awaruite (FeNi3) by DFT-PBE -> electronic DOS in a window of about ±0.2 eV centered on the Fermi energy 0.747 states/eV per atom, spin polarization ratio near the Fermi energy -58.26 %, largest atomic spin magnetic moment 2.883 μB [experimental value: ordered moment = 3.1 μB (single crystal, for Fe, 300 K, atomically ordered, neutron scattering)]
trigonal Te (space group P3221), +1.2% [0001] uniaxial strain by DFT (r2SCAN) -> computed electronic band gap 0.37 eV [experimental value: unstrained Te (P3121): band gap = 0.34 eV (direct)]
ordered Sn0.75Si0.25C (space group P-43m), -2.4% biaxial strain parallel to (001) by PET-OMat-S (machine-learned potential) -> total energy per atom referenced to zero strain 14.17 meV atom⁻¹, average of the two in-plane principal stresses (tension taken as positive) -6.633 GPa
MgZnSe2 (space group R3m) by DFT (LDA) -> heat of formation -0.90 eV atom⁻¹
Ga6P5As (space group P-4m2) by GLLB-SC (remark: doubtful) -> me* 0.32 m0
ReMoS4, sheet, +0.8% uniaxial strain in its plane, at right angles to a shortest lattice vector by DFT-PBE -> computed electronic band gap 0.00 eV
MnPtBi (space group P42/mmc) by rev-vdW-DF2 -> magnetic moment per atom 1.46 μ_B/atom
Ga2AlSb3 (space group Pm), +1% [001] uniaxial strain by DFT (r2SCAN) -> total energy per atom referenced to zero strain 0.881 meV atom⁻¹, longitudinal stress in uniaxial tension (+) or compression (−) 0.987 GPa